ordered In0.25Al0.75Sb0.5P0.5 [#156], +1.5% uniaxial strain along [1-100], other dimensions held; PET-MAD-S 1.6 (machine-learned potential); lowest optical phonon frequency at Γ (imaginary shown as negative): 42.90 cm^-1
Pt5Ta [#12], -1.5% biaxial strain in the (001) plane; EAM (force field); lowest optical phonon frequency at Γ (imaginary shown as negative): 71.83 cm^-1
BiIn2SbSe4 [#10]; WC (remark: doubtful: it includes the strain energy of another functional's geometry); formation enthalpy: -0.34 eV atom⁻¹
ZrIn2Br6 [#164]; r²SCAN+rVV10 (remark: without LO-TO splitting); highest phonon wavenumber at q = 0 (without LO–TO splitting): 226 cm^-1